DFT results

## reaction Rh(Me-amd)(CO)2* → Rh(CH3NC(CH2)NCH3)(CO)2* + H* on Si-terminated MnP-type RhSi(011) (axes b < a < c), Me-amd: N,N'-dimethylacetamidinate
rev-vdW-DF2 results
remark: this method missed its lab check
activation energy (E_a) relative to the adsorbed reactant state: 1.11 eV
E_TS relative to the gas-phase reactant: -2.51 eV

## gas-phase reaction of RhH(CO)3 with NH3 giving the oxidative-addition product RhH2(NH2)(CO)3
r2SCAN-D4//ωB97X-D3(BJ) results
remark: the same calculation in ωB97M-V missed its lab check on activation energies
ΔH‡ (298 K, singlet path, vs. separated reactants): 130.1 kJ/mol